Calculated properties

At the DFT-PBEsol level, Co6Cu (P-3m1) shows a crystal density of 9.438 g/cm3, an average nearest-neighbor distance of 2.419 Å, a lattice parameter along the a axis of 2.458 Å, a cell length c of 28.05 Å and an avg. NN distance at the Cu site (12 neighbors) of 2.495 Å.

According to DFT-PBEsol, trigonal Al3NP2 (P3m1, trigonal) has a polycrystalline shear modulus in the Voigt-Reuss-Hill approximation of 47.12 GPa, a Hill-averaged Young's modulus of 122.5 GPa, a c11 of 161.2 GPa, a c12 of 68.49 GPa, a c13 of 59.48 GPa and a c33 of 232.0 GPa.

At the MACE-MPA-0 (machine-learned potential) level, rhombohedral Ni2PI (R-3m, rhombohedral) (remark: doubtful: it relaxed to a cell whose proportions differ from the given one's by over 8%; without LO-TO splitting) shows a maximum zone-center phonon frequency (no LO-TO splitting) of 300 1/cm.

According to rVV10, hexagonal GeSnC2 (P-6m2, hexagonal) has a crystal density of 4.897 g/cm3, an average nearest-neighbor distance of 2.000 Å, a lattice parameter along the a axis of 3.465 Å, a cell length c of 7.024 Å and an avg. NN distance at the Sn site (3 neighbors) of 2.000 Å.

At the GW (G0W0@PBE) level, rhombohedral Ga2PAs (R3m, rhombohedral) shows a theoretical smallest direct gap of 1.601 eV. In experiments on GaP0.5As0.5 (alloy, F-43m), the smallest direct gap is 2.04 eV (polycrystal, 1e+17 carriers per cm³, 300 K, electroreflectance).

At the LDA (VWN) level, triclinic MoTe4Br (P-1, triclinic) (P = 1 GPa) shows a theoretical energy band gap of 0.7 eV.

At the HSE06@PBE level, Sr2ZnN2 (I4/mmm) (-1% biaxial strain in the (001) plane) shows a theoretical energy band gap of 1.7 eV.

At the DFT-PBEsol level, monoclinic CuGa2Al3O8 (Cm, monoclinic) (under +2.25% shear between [001] and [010]) shows an average nearest-neighbor distance of 1.828 Å, a minimum first-shell distance around Ga of 1.802 Å and a maximum first-shell bond length around gallium of 1.890 Å.